First-principles data

[DFT (PBEsol)] HgTi [P4/mmm], (101) surface, thickness t = 14.4 Å (remark: doubtful): net magnetic moment μ = 0.18 μB/atom
[MACE-MPA-0 (machine-learned potential)] Al3As4In3Sb2 [Cm], neutral V_As (site 2 of 4), 36-atom host supercell, chemical potentials taken from the elemental phases: formation energy E_f = 2.17 eV
[r2SCAN meta-GGA] As2CdGaPd10 [Pmmm]: a-axis length = 3.981 angstrom, lattice constant b = 6.984 angstrom, lattice constant c = 7.971 angstrom
[r2SCAN meta-GGA] Y12SiGeTe6Se4 [C2/m]: average volume per atom = 27.0 Å³ per atom
[PBEsol+DMFT] AuBa2CuO4 [P4/mmm]: maximum PM-phase persistent d-shell moment = 0.014 Bohr magnetons, max. d-shell μ_inst = 0.468 Bohr magnetons
[GW (G0W0@PBEsol)] O3W [P4/nmm]: theoretical E_g = 1.24 eV [experiment: O3W (phase not stated): band gap 2.7 eV (indirect, approximate)]
[PBEsol+DMFT] MnSe3Sn4Te2 [Cm]: maximum PM-phase persistent d-shell moment = 4.816 Bohr magnetons, max. d-shell μ_inst = 4.836 Bohr magnetons
[r2SCAN meta-GGA] Al8Fe4La [C2/m], Zn_Al (10-fold site), 1 of 16 replaced: electronic DOS in a window of about ±0.4 eV centered on the Fermi energy = 0.494 states/eV per atom, spin polarization near E_F = -42.24 %, cell spin magnetic moment = 14.74 Bohr magnetons, maximum atom-resolved spin moment = 2.110 Bohr magnetons
[r²SCAN+D3(BJ)] ordered NbW0.5Mo0.5S4 [Pm]: a-axis length = 5.653 angstrom, lattice constant b = 3.259 angstrom, lattice constant c = 12.18 angstrom
[r2SCAN meta-GGA] Sb6ScY5 [C2/m], neutral Sb_i, calculated in a cell of 36 atoms: maximum atomic displacement in the host lattice = 0.864 angstrom
[HSE06 hybrid DFT] La3NiPt3 [Imm2], (100) surface, thickness t = 10.1 Å: theoretical E_g = 0.00 eV
[r2SCAN meta-GGA] MnGaGe [I4/mmm]: net magnetic moment μ = 1.00 μB/atom [experiment: MnGaGe (Cu2Sb type, P4/nmm): saturation moment per atom 0.553 μB]
[DFT (PBEsol)] ordered FeGa0.2Al0.8 [P4/mmm], (110) surface, thickness t = 8.1 Å: surface energy per unit area = 2.11 J/m2
[r²SCAN+D3(BJ)] AgGa2Sc2 [P4/mbm]: electronic DOS in a window of about ±0.4 eV centered on the Fermi energy = 0.579 states/eV per atom
[SevenNet-l3i5 (machine-learned potential)] Ca2Cu3O5 [Cmmm]: formation energy from the elements = -1.52 eV atom⁻¹
[r2SCAN meta-GGA] CuP2Pd7 [I4/mmm], (100) surface, thickness t = 5.8 Å (remark: doubtful): electronic DOS in a window of about ±0.2 eV centered on the Fermi energy = 0.364 states/eV per atom